First-principles data

| Crystal | System | Theory | Remark | ¹⁷O quadrupolar coupling constant C_Q [MHz] |
|---|---|---|---|---|
| amorphous InGaZnO4 of low density (4.75 g/cm³) | O atom (bonded to 1 Ga and 3 Zn; 3.85 Å from the defect) at an O vacancy holding two H (charge +2; as one H on metal and a hydroxyl; the missing O was bonded to 2 In and 1 Ga; nearest metals Ga at 1.7 Å, In at 2.0 Å, In at 2.4 Å, Ga at 3.3 Å and Zn at 3.8 Å) | HSE06 on r²SCAN geometries | such values missed their lab check; a learned potential made the glass | -3.33 |